{"formula": "Ba₁₂Sr₁₀CaMg intermetallic", "sg": "C2/m", "xc": "GGA-PBEsol", "remark": "doubtful: it relaxed to a cell whose proportions differ from the given one's by over 8%", "energy of formation [eV/atom]": 0.01}
{"formula": "sodium lithium beryllium arsenide (NaLiBe₂As₂)", "sg": "P3̄m1", "case": "(112̄0) slab, 3.8 Å film", "xc": "GGA-PBEsol", "ionization energy [eV]": 4.15}
{"formula": "BaCoSe2O8", "sg": "R-3", "xc": "HSE", "calculated widest gap near the Fermi level [eV]": 4.106, "calculated gap between filled and empty levels [eV]": 4.106, "largest spin moment on one atom [μB]": 2.719}
{"formula": "In₅Al intermetallic", "sg": "Cmmm", "case": "V_In (q = 0) center (site 1 of 3), 36-atom cell, Al-rich", "xc": "HSE", "remark": "doubtful: it includes the strain energy of another functional's geometry", "defect formation energy [eV]": 0.22}